{"formula": "Au2Cs2TeSe5", "sg": "C2", "xc": "hybrid DFT (HSE06)", "remark": "doubtful: it includes the strain energy of another functional's geometry", "CsAuSe3–CsAuTe3 mixing energy (C2/c endmembers as reference) [meV atom⁻¹]": -8.605}